Simulation summary

Formula  System  Theory  Remark  Nuclear quadrupole coupling constant C_Q of ¹⁷O [MHz]
a-InGaZnO4 (low density, 5.53 g/cc)  O atom (bonded to 1 Ga and 2 Zn; to 1 In, 1 Ga and 2 Zn without the defect; 2.90 Å from the defect) at an O vacancy holding one H (charge -1; as H on metal; the missing O was bonded to 2 In and 1 Ga; nearest metals Ga at 2.0 Å, In at 2.6 Å, In at 2.9 Å, Ga at 2.9 Å and Zn at 3.3 Å)  HSE06 on r2SCAN geometries  such values missed their lab check; a learned potential made the glass; metals trap two of the electrons, and in HSE06 such forms are almost never as stable as charge +1  -4.74